Crystal & System & Theory & Remark & Titanium–carbon bond length in the adsorbate [Å] & Carbon–hydrogen bond length in the adsorbate [Å] & Titanium–chlorine bond length in the adsorbate [Å] \\
\hline
Ti(CH$_{3}$)Cl$_{3}$ on the C$_{2}$H$_{5}$-modified Al$_{3}$Ti(110) slab (aluminum termination, initial C$_{2}$H$_{5}$ surface density 5.7 per nm²) & in-plane cell area 1.4 nm² & rev-vdW-DF2 & an adsorbed state may be short-lived & 2.04 & 1.10 & 2.19 \\